DFT results

a shorted capacitor of wurtzite Al0.67Sc0.33N (0001) between Rh(111) electrodes (8 cation planes thick, ordered alloy with zigzag chains of the rarer cation, fcc Rh strained to fit the film, abrupt single-domain model, polarized from bottom to top, with one N moved from the film's outermost layer into the electrode at the bottom interface, one per 83 Å², neutral cell) was studied in r2SCAN+rVV10 (remark: not checked against measurements), where its distance of the closest scandium atom from the vacancy site in the optimised geometry equals 2.00 Å, its distance of the closest rhodium atom from the vacancy site in the optimised geometry equals 1.52 Å, its distance of the closest nitrogen atom from the vacancy site in the optimised geometry equals 2.82 Å, its distance of the closest aluminum atom from the vacancy site in the optimised geometry equals 1.84 Å and its distance of the migrated N to its nearest Rh in the relaxed structure equals 1.99 Å.